DFT results

crystal	space group	case	functional	remark	result	observed
Ag2GeS3	Cm	neutral S vacancy (next to 1 Ge), 36-atom cell, from the pure elements	DFT (PBEsol)	-	defect formation enthalpy ΔHf 1.18 eV	-
NbWSe₄	C2/m	two-dimensional structure, 1L	DFT (PBE)	doubtful: it includes the strain energy of another functional's geometry	ΔEf -0.69 eV per atom	-
TaMoS₄	-	antimony on the molybdenum site in a sheet, x_Sb = 25%	DFT (PBEsol)	-	thickness t measured between outermost atomic centres 3.168 Å; average nearest-neighbor distance at the 6-coordinate dopant site 2.610 Å; ΔA_atom/A_atom 3.012 %	-
TaSi₂	P3₂12	neutral silicon vacancy, 27-atom simulation cell, Ta-rich chemical potentials	r2SCAN meta-GGA	-	defect formation enthalpy ΔHf 1.47 eV	-
AlSb	F-43m	-	DFT-LDA	-	calculated bandgap energy 1.22 eV	band gap 1.6 eV (sphalerite, 298 K)
Zn₃SSe₂	P3m1	chlorine on the sulfur site, substituted fraction x = 1/4	r2SCAN meta-GGA	-	length of lattice vector a 3.987 Å; lattice constant c 9.714 Å; average nearest-neighbor distance at the 4-coordinate dopant site 2.585 Å; volumetric strain based on volume per atom 2.966 %	-
SnSiO₄	Cmmm	neutral oxygen self-interstitial, 24-site supercell, all Δμ = 0 relative to the elemental phases	r2SCAN+D3(BJ)	doubtful: it includes the strain energy of another functional's geometry	defect formation enthalpy ΔHf 1.84 eV	-
orthorhombic Co₂Si(001) surface	-	13.9-Å-thick slab	DFT (PBEsol)	-	magnetic moment 0.26 Bohr magnetons per atom	-